crystal; case; functional; shortest Cl–Ni bond length between adsorbate and surface [Å]; length of the longest Cl-Si bond within the adsorbed species [Å]
SiCl4 on δ-Ni2Si(100) in the b < a < c setting, Ni-terminated, precovered with Cl (5.7 nm⁻²); A = 1.05 nm²; rev-vdW-DF2; 2.31; 2.10